Calculated properties

(010)-oriented monoclinic MnOF2 surface (P21/c, monoclinic), 12.3 Å thick
functional: DFT-HSE06
electron affinity χ: 5.96 eV

orthorhombic Sr-Mg-In compound SrMg2In6 (Immm, orthorhombic), neutral Sr vacancy defect, 36-atom simulation cell
functional: DFT-r2SCAN
mean outward NN displacement Δr around the defect: -0.050 angstrom
largest displacement of a host atom: 0.153 angstrom